Computed values

* amorphous InGaZnO4 of low density (5.53 g/cm³), O atom (neighbours Zn at 2.01 Å (which has 4 O), Zn at 2.10 Å (4 O), In at 2.13 Å (4 O), In at 2.28 Å (6 O); 2.85 Å from the defect) at an O vacancy (charge 0; the missing O was bonded to 1 In, 1 Ga and 2 Zn; nearest metals Ga at 1.6 Å, Zn at 1.8 Å, In at 2.2 Å, Zn at 2.6 Å and Ga at 3.5 Å): LAK with a full core hole on r²SCAN geometries (remark: such values missed their lab check; a learned potential made the glass) shift of the onset of the O K-edge absorption (relative to the same atom without the defect) -0.31 eV, shift of the centroid of the O K-edge absorption (relative to the same atom without the defect) -0.06 eV